Calculated properties

interstitial O near the interface of amorphous Al2O3 on amorphous In3GaZn2O8, 6.2 Å into the amorphous In3GaZn2O8 from interface 2, bonded to 1 In + 2 O at charge +2, bonded to 2 In + 1 Zn at charge -2
functional: HISS
remark: one site in one model; not converged with the cell's size; the same calculation in HSE06 missed its lab check
+2/0 CTL referenced to the VBM of amorphous In3GaZn2O8: 1.52 eV

substitutional Fe on an In site near the amorphous HfO2/amorphous In3GaZn2O8 interface, site in the amorphous In3GaZn2O8 film, 0.7 Å off interface 2, CN = 6 (O)
functional: DFT-HSE06
remark: one site in one model; one charge is only metastable; the glass itself may hold the carrier
0/-1 CTL referenced to the VBM of amorphous In3GaZn2O8: 2.72 eV
CTL (0/-1) depth below the a-In3GaZn2O8 CBM: -0.46 eV
0/-1 CTL referenced to the VBM of amorphous HfO2: 2.71 eV
CTL (0/-1) depth below the a-HfO2 CBM: 2.85 eV